Computed values

With DFT-PBEsol, we obtain for In2Sn (Fm-3m) an average volume per atom of 29.6 Å³/atom.
Calculations on CuSn2 (Fm-3m) with DFT (r2SCAN) (remark: doubtful) yield a density of states within about 0.2 eV of the Fermi energy of 0.448 states/eV per atom and a mean Fermi speed of 11.48 10⁵ m/s.
Calculations on Y5ScIn2O2 (Amm2) with DFT (r2SCAN) yield a density of states within about 0.2 eV of the Fermi energy of 0.681 states/eV per atom.
Calculations on Ag2MnGaSe4 (C2) with DFT-PBEsol yield a unit cell dimension a of 8.237 Å, a cell length b of 11.31 Å, a c lattice constant of 5.825 Å, a crystallographic density D_x of 5.678 g/cm³ and an average distance from each atom to its closest neighbor of 2.458 Å.
With DFT-PBEsol, we obtain for Ta2WFe (P4/mmm) (spins alternating (001) planes) a density of states within about 0.4 eV of the Fermi energy of 0.748 states/eV per atom, a largest local magnetic moment (spin contribution) of 0.810 μ_B and an E − E_FM (reference started ferromagnetic) of 8.01 meV per Fe atom.
With AM05, we obtain for Ru2Al3 (I4/mmm) a computed energy band gap of 0.00 eV.
With GLLB-SC, we obtain for HfZr2S6 (C2/m) a computed E_g^dir of 2.038 eV.
With MACE-MPA-0 (machine-learned potential), we obtain for SrCaO4 (C2/m) (remark: doubtful: it relaxed to a cell whose proportions differ from the given one's by over 8%) a lowest zone-center optical phonon frequency (negative if imaginary) of 105.2 cm^-1.
Calculations on Ca2AlBiO6 (I4/m) with OFR2 yield an average volume per atom of 11.8 Å³/atom.
With DFT (LDA), we obtain for SnSSe (Pm) a computed E_g^dir of 0.679 eV.
With DFT (r2SCAN), we obtain for Zr2GaB (R-3m) ((11-20) plane strained biaxially by -1%) a density of states within about 0.2 eV of the Fermi energy of 0.415 states/eV per atom, a mean Fermi speed of 5.224 10⁵ m/s, an E_strain of 2.565 meV atom⁻¹ and an average in-plane stress (tensile positive) of -2.255 GPa.
Calculations on C6H8P2 (P21/c) with rVV10 yield a computed energy band gap of 1.17 eV.
Calculations on B1 thallium(I) chloride ((110) plane strained biaxially by -1%) with GAM yield a lowest zone-center optical phonon frequency (negative if imaginary) of 65.01 cm^-1, a relative permittivity ε_r (electronic contribution, averaged over directions) of 3.806 and a mean long-wavelength refractive index of 1.951. In experiments on unstrained TlCl (Pm-3m), the electronic permittivity is 5 (square of refractive index, labelled sodium D line) and the refractive index is 2.193 (single crystal).
Calculations on ZrHf2Zn3 (P4/mmm) with DFT-PBEsol yield a crystallographic density D_x of 10.21 g/cm³, an average distance from each atom to its closest neighbor of 2.822 Å, a unit cell dimension a of 3.267 Å, a c lattice constant of 9.816 Å and a mean bond length between the Hf site and its 14 nearest neighbours of 3.011 Å.
With hybrid DFT (HSE06), we obtain for Ag2BiAsSe4 (Imma) (remark: doubtful) a computed E_g^dir of 1.326 eV.
Calculations on V4Rh4As3P (Pm) with hybrid DFT (HSE06) yield a net magnetic moment μ of 0.65 μB/atom.
With PBEsol+DMFT, we obtain for FeZrF6 (P4/mmm) (P4/mmm ordering, 67% unlike pairs) a maximum PM-phase persistent d-shell moment of 3.920 μ_B and a largest equal-time local magnetic moment of any d shell of 3.931 μ_B.
Calculations on Sb2OS2 (antimony oxysulfide) (C2/m) with r²SCAN+D3(BJ) yield a computed energy band gap of 1.44 eV.
Calculations on ZrSeTe (C2/m) (under uniaxial strain of -0.8% in the [010] direction) with vdW-DF-cx yield a density of states within about 0.2 eV of the Fermi energy of 0.147 states/eV per atom.
With RS-DDH, we obtain for KMg4PAs2 (P4/mmm) (4 GPa) a computed E_g^dir of 1.659 eV.
With MEAM (force field), we obtain for MoPt2-type VNi2 ((001) plane strained biaxially by +2.4%) (remark: doubtful: it relaxed to a cell whose proportions differ from the given one's by over 8%) an E_strain of 15.60 meV atom⁻¹ and an average in-plane stress (tensile positive) of 8.284 GPa.
Calculations on Ca2MgAg4In3 (P-4m2) with hybrid DFT (HSE06) yield a computed energy band gap of 0.00 eV.
Calculations on In3B2SbAs4 (Imm2) with DFT (r2SCAN) yield a longest center-to-vertex distance in the In coordination polyhedron of 2.775 Å.
With optPBE-vdW, we obtain for Ta3Ru (P4/mmm) ((001) plane strained biaxially by -0.75%) a density of states within about 0.2 eV of the Fermi energy of 0.467 states/eV per atom, a mean Fermi speed of 5.302 10⁵ m/s, an E_strain of 2.292 meV atom⁻¹ and an average in-plane stress (tensile positive) of -2.861 GPa.